First-principles data

Q: What does r2SCAN on r2SCAN+rVV10 geometries give for an unsupported 8-cation-layer (110) slab cleaved from ferroelectric o-ZrO2 (Pca21) (polar axis: c, adsorbed NH3: 1 per face, cell area: 37 Å²) (remark: not checked against measurements; sensitive to the arrangement of H)?
A: The absolute vacuum-level difference between the two surfaces is 0.00 eV.